DFT results

Task: estimate the DFT-r2SCAN result for ScRuAl [Cmcm].
Answer: ΔHf -0.65 eV/atom

Task: estimate the DFT-r2SCAN result for LiZnSb [F-43m].
Answer: ΔHf -0.46 eV/atom